First-principles data

Formula; Symmetry; System; Functional; Result; expt.
GaSn2Br5; I4/mcm; (1 1 2) surface plane; r²SCAN+rVV10; surface formation energy 0.2 J/m^2; -
kesterite Ag2ZnGeS4; I-4; -; DFT-r2SCAN; heat of formation -0.5 eV per atom; Ag2ZnGeS4 (phase not stated): formation enthalpy -448.9 kJ/mol (298.15 K, from equilibrium with GeS, Ge and ZnS, extrapolated from about 500 K, EMF of galvanic cells)
Cs2Bi2V2WO12; C2/c; -; DFT-PBEsol; "D_calc 5.69 g cm⁻³; formation energy with respect to competing phases 25 meV/atom"; -
ScTi4C4O; P42/m; -; DFT-r2SCAN; heat of formation -1.5 eV per atom; -
nitrosonium hexafluorophosphate; I213; -; DFT-HSE06; calculated minimum direct energy gap 4.75 eV; -
Sn3W2O9; P213; (100) surface; DFT-r2SCAN; surface formation energy 0.2 J/m^2; -
MnFe2TcO6; R3; -; r²SCAN+U; V/N 11 Å^3/atom; -
ThTe2O6; Pbcn; -; r²SCAN+rVV10; heat of formation -2.1 eV per atom; -
ZnAl3ZrN5; P21; -; DFT-r2SCAN; net magnetization 0.0 μ_B/atom; -
InGa12AlN14; P3; -; AMSET (r²SCAN's bands fitted to HSE06's, with spin-orbit coupling); "hole mobility at room temperature (AMSET) 69 cm²/Vs; p-type PF_max (AMSET, 300 K) 29.4 μW/(cm K²); Seebeck coefficient calculated with AMSET at room temperature and a hole concentration of 10¹⁹ cm⁻³ 395 uV/K; ZT_max (p-type, T = 300 K, κ_ph assumed) 0.51; μ_h (AMSET, 300 K, second-best axis) 74 cm²/Vs; 1/τ_POP (holes, pure crystal, 300 K) 11.0 per ps"; -
BeGaAsTe; R3m; -; DFT-r2SCAN; clamped-ion permittivity ε_∞ computed with the r2SCAN functional 9.21; -
Zn4GeO6; I-42d; -; DD-r²SCANH with spin-orbit coupling; calculated energy gap 4.5 eV; -
PbLa2Te4; I-42d; -; DFT-r2SCAN; calculated energy gap 1.6 eV; -
tolovkite (IrSbS); -; -; r²SCAN+rVV10; bulk elastic modulus 158 GPa; -
InNb6N3; P63/mmc; -; DFT-r2SCAN; net magnetization 0.0 μ_B/atom; -
beryllium sulfide; P63mc; -; DFT-HSE06; calculated energy gap 4.6 eV; BeS (F-43m): band gap 5.5 eV